r²SCAN+rVV10 gives BrMoTe4 in P-1 an energy above hull of 0.0 meV/atom, a cohesive energy of 3.20 eV/atom, a density of 6.22 g/cm³ and a formation energy with spin-orbit coupling of -0.278 eV/atom.
DFT-r2SCAN gives Ga2In2MgSr in P-3m1 a colour CIELAB (L*) of 87, a colour CIELAB (a*) of 2, a colour CIELAB (b*) of -2 and a colour CIELAB (C*) of 3.
r²SCAN+U predicts that Cl8Li2PaPu in P-1 has a volume of 28.9 Å³/atom.
r²SCAN+rVV10 predicts that C4H10N16O8 in P-1 has a mean Bader basin volume (C) of 5.2 Å³, a mean Bader basin volume (H) of 2.7 Å³, a mean Bader basin volume (O) of 14.8 Å³ and a mean Bader basin volume (N) of 11.5 Å³.
r²SCAN shifted to the HSE06 gap+SOC predicts that FrPo2Sc in P63/mmc has a computed onset above band gap of 0.34 eV, an onset of direct absorption at 10 per μm of 1.36 eV, a direct absorption at 589 nm of 24 per μm and an efficiency of an ideal solar cell 0.5 μm thick by direct absorption of 13.8 %.
DFT-r2SCAN predicts that NbRu5Si4 in P4/mmm has a reflectance (450 nm) of 45 %, a reflectance (550 nm) of 45 %, a reflectance (633 nm) of 42 % and a reflectance (650 nm) of 41 %.
DFT-r2SCAN predicts that Ir2O5 in C2/c has a mean Bader charge (Ir) of 2.05 e and a mean Bader charge (O) of -0.82 e.
r²SCAN+U+rVV10 gives Fe2(NH3)10OCl4·8NH3 in P-1 an elastic constant (C44) of 5.6 GPa, an elastic constant (C55) of 6.3 GPa, an elastic constant (C66) of 7.8 GPa, an elastic constant (C14) of -0.8 GPa, an elastic constant (C15) of -1.6 GPa and an elastic constant (C16) of 3.6 GPa.